Within r²SCAN, Zr6Co2N (P21/c) is found to have a ρλ product along the least favorable axis of 38.0 ×10⁻¹⁶ Ω m².
TbAg3(CN)6·3H2O (P63/mcm) was studied in r2SCAN+rVV10 shifted to the HSE06 gap (remark: 4f levels left out), where its absorption threshold for vertical transitions at α = 1 μm⁻¹ equals 3.19 eV, its calculated onset energy in excess of the band gap Eg equals 0.02 eV, its absorption threshold for vertical transitions at α = 10 μm⁻¹ equals 3.25 eV, its direct absorption coefficient at 589 nm equals 0.00 per μm and its ideal solar cell efficiency η (thickness L = 0.5 μm, direct absorption) equals 2.9 %.
Sc6BiP2Te3 (C2/m) was studied in r²SCAN, where its per-atom electron population of the occupied P(3p) states equals 4.1, its band center ε_3p − EF of occupied P states equals -3.56 eV, its per-atom electron population of the occupied Te(5s) states equals 1.7, its band center ε_5s − EF of occupied Te states equals -12.23 eV, its per-atom electron population of the occupied Te(5p) states equals 4.7 and its band center ε_5p − EF of occupied Te states equals -3.86 eV.
Within r²SCAN, Ba20Ta8O39 (C2) is found to have a Fermi-level DOS including spin-orbit effects of 0.06 per eV per atom.
CaLa2Mg (P4mm) was studied in r²SCAN, where its total magnetic moment per atom equals 0.0 Bohr magnetons per atom.
Within r2SCAN+U, Sr(VO)2(AsO4)2 (P212121) is found to have an E_above_hull of 0.0 meV/atom and a mass density of 4.23 g/cm3.
CdRuTeO6 (P-31c) was studied in r²SCAN, where its nearest-neighbour Te–O distance equals 1.95 Å, its nearest-neighbour Ru–O distance equals 1.99 Å and its nearest-neighbour Cd–O distance equals 2.32 Å.
Mn2TiGe (Fm-3m) was studied in r²SCAN, where its saturation magnetization equals 1.00 T and its spin polarization at the Fermi level equals -15 %.
Within r2SCAN+rVV10, TlGdP2Se6 (P21) is found to have a Gd atomic magnetic moment μ(Gd) of 7.02 μ_B.
Within r²SCAN, Fe2IrGa (P4/mmm) is found to have a shortest Fe–Fe distance of 2.60 Å and a nearest-neighbour Ir–Ga distance of 2.60 Å.
V3Rh3Pt2 (Immm) was studied in r²SCAN, where its ΔEf equals -0.5 eV per atom.
LiSrScBr6 (P-31c) was studied in r2SCAN+rVV10, where its n-type DOS effective mass equals 16 m_0, its effective density of states in the conduction band at 300 K equals 1.6e+21 cm⁻³, its energy distance from the lowest conduction band to the next equals 0.00 eV, its effective mass (holes) equals 3.1 m_0, its effective hole mass for density of states calculations equals 8.7 m_0 and its effective DOS Nv (T = 300 K) equals 6.4e+20 cm⁻³.
Experiment gives Mg3Sb2 (hexagonal, P-3m1) a band gap of 0.82 eV. Within HSE06, Mg3Sb2 (Fdd2) is found to have a calculated E_gap of 0.7 eV.
Within r²SCAN, Sr4Th3UN8 (R-3m) is found to have a plasma frequency of 2.10 eV, a root mean square (RMS) electron velocity on the Fermi surface of 2.97 ×10⁵ m/s, a ρ·λ of 38.0 ×10⁻¹⁶ Ω m², a plasma frequency along the direction where it is lowest of 1.89 eV, a maximum Drude plasma frequency of 2.46 eV and a ρλ product along the best axis of 30.0 ×10⁻¹⁶ Ω m².
BaSr2Cu (Pnna) was studied in r²SCAN, where its Ba 5d partial density of states at the Fermi level per eV per Ba atom equals 1.22, its Sr 4d partial density of states at the Fermi level per eV per Sr atom equals 0.74 and its Cu 3d partial density of states at the Fermi level per eV per Cu atom equals 0.033.
Within r²SCAN, BaPtF (R-3m) is found to have an E_above_hull of 66 meV/atom, an E_coh per atom of 5.32 eV per atom, a mass density of 8.41 g/cm3 and an E_form (SOC) of -2.434 eV per atom.